With r²SCAN+rVV10, we obtain for one Ar atom in organosilicate glass (SiCOH) with CH2 as a quarter of its bridges (modelled as Si32C16O48H32) (at one cell's bottleneck, in a ring of 8 Si, 3 C and 5 O atoms, centred 1.76 Å from the nearest atom of the undisturbed glass, closest contact Ar to H 2.32 Å) (remark: the glass is a bond-switching model) a length of the hop over the barrier of 8.7 Å, a largest net move of an atom of the glass in the hop over the barrier of 0.4 Å, a barrier of that single hop from its shallower side (at coarser settings) of 0.75 eV and a barrier of that single hop from its deeper side (at coarser settings) of 0.76 eV.
With r²SCAN+rVV10, we obtain for one CH4 molecule in PSG with a 1:8 P:Si atomic ratio (modeled as Si32P4O74) (at the bottleneck of one simulation cell, within a ring of 7 Si, 2 P and 9 O, centered 1.8 Å from the nearest atom of the unperturbed glass, shortest contact H···O 2.02 Å) (remark: the glass is a bond-switching model) a length of the hop over the barrier of 3.7 Å, a largest net move of an atom of the glass in the hop over the barrier of 0.7 Å, a barrier of that single hop from its shallower side (at coarser settings) of 0.38 eV and a barrier of that single hop from its deeper side (at coarser settings) of 1.27 eV.
Calculations on one H2 molecule in amorphous Al3O3N network (at the bottleneck of one simulation cell, within a ring of 5 Al, 2 N and 3 O, centered 1.67 Å from the nearest atom of the unperturbed glass, shortest contact H···O 1.71 Å) with r²SCAN+rVV10 (remark: a learned potential made the glass; bonds of the glass change; for the intact gas, which may also react with the glass) yield a length of the hop over the barrier of 3.4 Å, a largest net move of an atom of the glass in the hop over the barrier of 0.5 Å, a barrier of that single hop from its shallower side (at coarser settings) of 0.84 eV and a barrier of that single hop from its deeper side (at coarser settings) of 1.53 eV.
With r²SCAN+rVV10, we obtain for one HF molecule in organosilica glass (SiCOH) with equimolar CH3 and Si (model composition Si22C22O33H66) (diffusion bottleneck in a single cell, its center 1.2 Å from the closest atom of the guest-free glass, closest contact d(H–O) = 1.58 Å) (remark: the glass is a bond-switching model; one of the path's saddles is unconfirmed, so the barrier may be too low; a lower path may be missing) a length of the hop over the barrier of 4.0 Å, a largest net move of an atom of the glass in the hop over the barrier of 1.1 Å, a barrier of that single hop from its shallower side (at coarser settings) of 0.29 eV and a barrier of that single hop from its deeper side (at coarser settings) of 0.30 eV.
With r²SCAN+rVV10, we obtain for one CO molecule in organosilicate glass (SiCOH) with CH3/Si = 1/3 (Si30C10O55H30 model) (diffusion bottleneck in a single cell, its center 1.69 Å from the closest atom of the guest-free glass, closest contact d(O–H) = 2.41 Å) (remark: the glass is a bond-switching model) a length of the hop over the barrier of 7.2 Å, a largest net move of an atom of the glass in the hop over the barrier of 1.9 Å, a barrier of that single hop from its shallower side (at coarser settings) of 0.55 eV and a barrier of that single hop from its deeper side (at coarser settings) of 0.64 eV.
Calculations on one Ar atom in amorphous HfSiO4 network (at the bottleneck of one simulation cell, within a ring of 3 Hf, 2 Si and 5 O, centered 2.04 Å from the nearest atom of the unperturbed glass, shortest contact Ar···O 2.58 Å) with r²SCAN+rVV10 (remark: a learned potential made the glass) yield a length of the hop over the barrier of 5.3 Å, a largest net move of an atom of the glass in the hop over the barrier of 0.3 Å, a barrier of that single hop from its shallower side (at coarser settings) of 1.24 eV and a barrier of that single hop from its deeper side (at coarser settings) of 2.07 eV.
Calculations on one Ar atom in non-crystalline SiCN hydrogenated to 39 at.% H (cell formula Si36N22C28H54) (diffusion bottleneck in a single cell, its center 2.05 Å from the closest atom of the guest-free glass, closest contact d(Ar–H) = 2.21 Å) with r²SCAN+rVV10 (remark: the glass is a bond-switching model) yield a length of the hop over the barrier of 5.4 Å, a largest net move of an atom of the glass in the hop over the barrier of 0.7 Å, a barrier of that single hop from its shallower side (at coarser settings) of 0.67 eV and a barrier of that single hop from its deeper side (at coarser settings) of 0.75 eV.
With r²SCAN+rVV10, we obtain for one triplet O2 molecule in fluorinated silicate glass (SiOF) containing 7 at.% F (Si36F8O68 cell) (one supercell's bottleneck, ring window of 9 Si + 9 O atoms, centered 1.72 Å from the nearest atom of the guest-free host, minimum contact distance d(O–F) = 2.45 Å) (remark: the glass is a bond-switching model; the search can miss sites where the gas takes an electron or reacts) a length of the hop over the barrier of 1.4 Å, a largest net move of an atom of the glass in the hop over the barrier of 0.7 Å, a barrier of that single hop from its shallower side (at coarser settings) of 0.11 eV and a barrier of that single hop from its deeper side (at coarser settings) of 0.13 eV.
Calculations on one N2 molecule in amorphous SiOCN network in which 11% of the atoms are hydrogen (simulation cell Si40O40N18C10H14) (at one cell's bottleneck, in a ring of 8 Si, 1 C, 2 N and 5 O atoms, centred 2.14 Å from the nearest atom of the undisturbed glass, closest contact N to H 2.38 Å) with r²SCAN+rVV10 (remark: the glass is a bond-switching model; for the intact gas, which may also react with the glass) yield a length of the hop over the barrier of 5.3 Å, a largest net move of an atom of the glass in the hop over the barrier of 0.0 Å, a barrier of that single hop from its shallower side (at coarser settings) of 0.52 eV and a barrier of that single hop from its deeper side (at coarser settings) of 0.53 eV.
Calculations on one H2 molecule in silicon (amorphous, hydrogenated, 10 at.% H, cell formula H12Si108) (bottleneck of one simulation box, all-Si ring of size 8, nearest atom of the unperturbed glass 1.19 Å from the center, minimum guest–host separation r(H···H) = 1.62 Å) with r²SCAN+rVV10 (remark: a learned potential made the glass; for the intact gas, which may also react with the glass) yield a length of the hop over the barrier of 7.2 Å, a largest net move of an atom of the glass in the hop over the barrier of 0.1 Å, a barrier of that single hop from its shallower side (at coarser settings) of 0.30 eV and a barrier of that single hop from its deeper side (at coarser settings) of 1.63 eV.
With r²SCAN+rVV10, we obtain for one H2 molecule in amorphous GeS2 network (at one supercell's bottleneck, ringed by 9 Ge and 8 S atoms and centred 2.37 Å from the nearest atom of the empty host, with a closest H–S contact of 2.49 Å) (remark: a learned potential made the glass; the top is approximate, as no saddle converged) a length of the hop over the barrier of 4.4 Å, a largest net move of an atom of the glass in the hop over the barrier of 0.3 Å, a barrier of that single hop from its shallower side (at coarser settings) of 0.12 eV and a barrier of that single hop from its deeper side (at coarser settings) of 0.34 eV.
Calculations on one CO molecule in reduced-density amorphous SiO2 (at one supercell's bottleneck, ringed by 9 Si and 9 O atoms and centred 2.6 Å from the nearest atom of the empty host, with a closest C–O contact of 2.75 Å) with r²SCAN+rVV10 (remark: the glass is a bond-switching model) yield a length of the hop over the barrier of 4.7 Å, a largest net move of an atom of the glass in the hop over the barrier of 0.0 Å, a barrier of that single hop from its shallower side (at coarser settings) of 0.18 eV and a barrier of that single hop from its deeper side (at coarser settings) of 0.19 eV.
With r²SCAN+rVV10, we obtain for one N2 molecule in amorphous Si4O5N2 network (guest in the ring of 7 Si, 3 N and 4 O forming one cell's bottleneck, centered 2.18 Å from the nearest atom of the guest-free glass, with a closest N–O contact of 2.36 Å) (remark: a learned potential made the glass) a length of the hop over the barrier of 7.3 Å, a largest net move of an atom of the glass in the hop over the barrier of 0.2 Å, a barrier of that single hop from its shallower side (at coarser settings) of 1.77 eV and a barrier of that single hop from its deeper side (at coarser settings) of 2.32 eV.
With r²SCAN+rVV10, we obtain for one Xe atom in methyl-terminated OSG (SiCOH) with Me/Si ≈ 0.67 (Si27C18O45H54 cell) (diffusion bottleneck in a single cell, its center 1.54 Å from the closest atom of the guest-free glass, closest contact d(Xe–H) = 2.90 Å) (remark: the glass is a bond-switching model) a length of the hop over the barrier of 5.0 Å, a largest net move of an atom of the glass in the hop over the barrier of 1.5 Å, a barrier of that single hop from its shallower side (at coarser settings) of 0.24 eV and a barrier of that single hop from its deeper side (at coarser settings) of 0.99 eV.
Calculations on one H2 molecule in amorphous Si40O70 cell representing SiOₓ at x = 1.75 (at one supercell's bottleneck, ringed by 7 Si and 6 O atoms and centred 2.45 Å from the nearest atom of the empty host, with a closest H–O contact of 2.58 Å) with r²SCAN+rVV10 (remark: the glass is a bond-switching model) yield a length of the hop over the barrier of 3.3 Å, a largest net move of an atom of the glass in the hop over the barrier of 0.1 Å, a barrier of that single hop from its shallower side (at coarser settings) of 0.05 eV and a barrier of that single hop from its deeper side (at coarser settings) of 0.21 eV.
Calculations on one He atom in amorphous Nb2O5 network (at one supercell's bottleneck, ringed by 5 Nb and 5 O atoms and centred 2.15 Å from the nearest atom of the empty host, with a closest He–O contact of 2.26 Å) with r²SCAN+rVV10 (remark: a learned potential made the glass) yield a length of the hop over the barrier of 7.4 Å, a largest net move of an atom of the glass in the hop over the barrier of 0.1 Å, a barrier of that single hop from its shallower side (at coarser settings) of 0.31 eV and a barrier of that single hop from its deeper side (at coarser settings) of 0.35 eV.
Calculations on one Kr atom in amorphous sp²-bonded BN (at one cell's bottleneck, in a ring of 6 B and 6 N atoms, centred 1.77 Å from the nearest atom of the undisturbed glass, closest contact Kr to B 2.45 Å) with r²SCAN+rVV10 (remark: the glass is a bond-switching model) yield a length of the hop over the barrier of 4.5 Å, a largest net move of an atom of the glass in the hop over the barrier of 0.6 Å, a barrier of that single hop from its shallower side (at coarser settings) of 1.19 eV and a barrier of that single hop from its deeper side (at coarser settings) of 6.01 eV.
Calculations on one He atom in hydrogenated amorphous SiC with 42 atomic percent hydrogen (simulated as Si40C44H60) (diffusion bottleneck in one simulation cell, ring of 14 Si + 14 C, center 1.23 Å from the nearest unperturbed host atom, closest contact d(He–H) = 1.78 Å) with r²SCAN+rVV10 (remark: the glass is a bond-switching model) yield a length of the hop over the barrier of 3.6 Å, a largest net move of an atom of the glass in the hop over the barrier of 0.2 Å, a barrier of that single hop from its shallower side (at coarser settings) of 0.15 eV and a barrier of that single hop from its deeper side (at coarser settings) of 0.62 eV.
With r²SCAN+rVV10, we obtain for one He atom in amorphous silicon oxycarbide with 9% C and no H (modelled as Si42C10O64) (at one cell's bottleneck, in a ring of 6 Si, 1 C and 5 O atoms, centred 1.78 Å from the nearest atom of the undisturbed glass, closest contact He to O 2.16 Å) (remark: the glass is a bond-switching model) a length of the hop over the barrier of 7.9 Å, a largest net move of an atom of the glass in the hop over the barrier of 0.0 Å, a barrier of that single hop from its shallower side (at coarser settings) of 0.71 eV and a barrier of that single hop from its deeper side (at coarser settings) of 0.71 eV.
With r²SCAN+rVV10, we obtain for one HCl molecule in a-SiO2 (1 OH per 6 Si, Si36O75H6 supercell) (at one supercell's bottleneck, ringed by 7 Si and 7 O atoms and centred 2 Å from the nearest atom of the empty host, with a closest H–O contact of 1.82 Å) (remark: the glass is a bond-switching model; a lower path may be missing) a length of the hop over the barrier of 4.6 Å, a largest net move of an atom of the glass in the hop over the barrier of 1.5 Å, a barrier of that single hop from its shallower side (at coarser settings) of 0.58 eV and a barrier of that single hop from its deeper side (at coarser settings) of 1.53 eV.
Calculations on one CH4 molecule in amorphous SiBCN network in which 8% of the atoms are hydrogen (simulation cell Si28B24N54C8H10) (at one cell's bottleneck, in a ring of 5 Si, 3 B, 2 C and 6 N atoms, centred 1.58 Å from the nearest atom of the undisturbed glass, closest contact H to B 1.81 Å) with r²SCAN+rVV10 (remark: the glass is a bond-switching model; for the intact gas, which may also react with the glass) yield a length of the hop over the barrier of 11.2 Å, a largest net move of an atom of the glass in the hop over the barrier of 1.5 Å, a barrier of that single hop from its shallower side (at coarser settings) of 2.08 eV and a barrier of that single hop from its deeper side (at coarser settings) of 2.12 eV.
With r²SCAN+rVV10, we obtain for one He atom in a-SiN:H ([H] = 20 at.%, cell composition Si44N62H26) (diffusion bottleneck in one simulation cell, ring of 8 Si + 8 N, center 1.79 Å from the nearest unperturbed host atom, closest contact d(He–H) = 1.99 Å) (remark: the glass is a bond-switching model) a length of the hop over the barrier of 2.4 Å, a largest net move of an atom of the glass in the hop over the barrier of 0.1 Å, a barrier of that single hop from its shallower side (at coarser settings) of 0.08 eV and a barrier of that single hop from its deeper side (at coarser settings) of 0.40 eV.